* ordered Pd4Te0.5Se0.5 (space group No. 5): HSE06 (remark: doubtful: it includes the strain energy of another functional's geometry) energy of mixing from Pd4Te and Pd4Se in the Fdd2 structure 6.943 meV/atom